First-principles data

When the reaction O-H* + MoO2Cl2 → O-MoO2Cl* + HCl at a full inhibitor layer of trimethoxy(phenyl)silane (bound by SiPh(OMe)3 + H* → SiC8H11O2* + CH4O; 2.1 per nm²), less one molecule per cell, on amorphous SiO2 with 4.1 OH per nm² (1.45 nm² cell, gas at 10 Pa) is calculated with transition-state theory on HSE06-D3(BJ)//r2SCAN+rVV10 (remark: not checked against measurements; one patch of a glass that a learned potential made; the reference layer relaxed to a lower form; the slab has a lower form; with estimated vibrations), the Arrhenius activation energy Ea with the adsorbed state as initial state, T = 400 °C is 0.97 eV, the log10 of the surface reaction rate constant relative to the adsorbed state, k in s⁻¹, T = 400 °C is 5.9, the log kb (base 10, backward reaction, s⁻¹) at 400 °C is 10.4, the EA (Arrhenius) for volatile product desorption at 400 °C is 0.33 eV, the base-10 logarithm of the product desorption rate constant in s⁻¹ at 400 °C is 13.0 and the log10 of the reactive uptake coefficient at 400 °C is -3.7.